First-principles data

a-Te-Sb (26 at.% Sb, balance Te); r2SCAN+rVV10 (remark: a learned potential made the glass; this method failed its lab check; its conductivities tend to be low); κ$_{AF}$ at 600 K 0.162 W/m-K